Ru at the coincidence interface of Rh(111) with β-Si3N4(0001), one solute atom per 1.56 nm², matched at 25:3 surface cells, rotated by 30°, Si3N4 strained by 2% and 2% by r2SCAN meta-GGA (remark: not checked against measurements; an idealized interface, with no sites tried inside the Si3N4; the host has moments that may be an artifact; includes a transfer of charge that parted faces wouldn't have) → free-surface segregation energy from a substitutional site in bulk Rh (negative if bound) (solute on the Si3N4 fracture surface) 2.09 eV
Cu at the coincidence interface of Rh(111) with Si-terminated 3C-SiC(111), one solute atom per 0.75 nm², matched at 4:3 surface cells, rotated by 30°, SiC strained by 0.7% and 0.7% by r2SCAN meta-GGA (remark: not checked against measurements; an idealized interface, with no sites tried inside the SiC; the conductor would break within itself first; includes a transfer of charge that parted faces wouldn't have) → free-surface segregation energy from a substitutional site in bulk Rh (negative if bound) (solute on the SiC fracture surface) 0.11 eV
Cu at the Σ11 (113)[1-10] symmetric tilt grain boundary of fcc Rh, A = 0.84 nm² per solute by r2SCAN meta-GGA (remark: not checked against measurements) → free-surface segregation energy from a substitutional site in bulk Rh (negative if bound) (solute at its most stable site on either fracture surface) -0.55 eV
Si at the coincidence interface of Rh(111) with N-terminated TiN(111), one solute atom per 1.00 nm², matched at 16:13 surface cells, rotated by 13.9°, TiN strained by -0.4% and -0.4% by r2SCAN meta-GGA (remark: not checked against measurements; an idealized interface, with no sites tried inside the TiN; the host has moments that may be an artifact) → free-surface segregation energy from a substitutional site in bulk Rh (negative if bound) (solute on the Rh fracture surface) -0.65 eV
P at the Rh(111)/α-quartz SiO2(0001) coincidence interface with O-terminated SiO2, one impurity atom per 0.81 nm², near-coincidence match of 13:4 surface cells, in-plane rotation 13.9°, misfit accommodated by straining SiO2 -1.5% and -1.5% by r2SCAN meta-GGA (remark: not checked against measurements; an idealized interface, with no sites tried inside the SiO2; a lower, rearranged form isn't counted; the host has moments that may be an artifact; the fracture surfaces are metastable; the bare oxygen-rich face may have a lower form) → free-surface segregation energy from a substitutional site in bulk Rh (negative if bound) (solute on the Rh fracture surface) -2.37 eV
S at the coincidence interface of Rh(111) with bcc Ta(110), one solute atom per 0.75 nm², matched at 6:5 surface cells, rotated by 19.5°, Ta strained by -0.4% and -2.4% by r2SCAN meta-GGA (remark: not checked against measurements; an idealized interface, with no sites tried inside the Ta; the host has moments that may be an artifact; the conductor would break within itself first) → free-surface segregation energy from a substitutional site in bulk Rh (negative if bound) (solute on the Ta fracture surface) -4.64 eV